According to a learned potential, which relaxed it where DFT didn't, tetragonal HfNbS [P4/nmm] has a volume from machine-learning force field relaxation without DFT refinement of 17.68 A^3/atom, a formation energy of the structure optimised solely with a machine-learnt potential of -1.098 eV/atom and an energy above hull (E_hull) from relaxation with only a machine learning interatomic potential of 73 meV/atom. According to a learned potential, which relaxed it where DFT didn't, trigonal Na2HfP2 [P-3m1] has a volume from machine-learning force field relaxation without DFT refinement of 20.74 A^3/atom, a formation energy of the structure optimised solely with a machine-learnt potential of -0.726 eV/atom and an energy above hull (E_hull) from relaxation with only a machine learning interatomic potential of 130 meV/atom.